Aurivillius-phase CaBi2Ta2O9 (space group Cmc2_1, no. 36), O vacancy (V_{O}), Wyckoff position 4a (0, 0.33, 0.43) by hybrid DFT (HSE06) (remark: further charges may be stable) -> ε(+2/+1) − E_v 3.73 eV, E_c − ε(+2/+1) 0.52 eV, ε(+1/0) − E_v 4.04 eV, E_c − ε(+1/0) 0.22 eV
rhombohedral Y2ScInS6 (space group R3, no. 146), N dopant on a S site (N_{S}), 9b site (0.04, 0.68, 0.27) by hybrid DFT (HSE06) -> ε(+1/-1) − E_v 1.17 eV, E_c − ε(+1/-1) 1.47 eV
wurtzite AlN (space group P6_3mc, no. 186), S–O defect pair (S_{N}–O_{N}) by DFT (r2SCAN) (remark: at or just beyond a band edge in HSE06) -> ε(0/-1) − E_v 5.12 eV
tetragonal Al2BiSb (space group I-42d, no. 122), Al vacancy (V_{Al}) by r2SCAN+rVV10 with HSE06 band edges (remark: further charges may be stable) -> ε(-1/-2) − E_v 0.41 eV, E_c − ε(-1/-2) 0.85 eV, ε(-2/-3) − E_v 0.73 eV, E_c − ε(-2/-3) 0.54 eV